DFT results

Crystal; Symmetry; System; Theory; Magnetic moment [μB per atom]
MoNbO4; Cmmm; on the lattice of NbTiO4; DFT-PBE; 0.25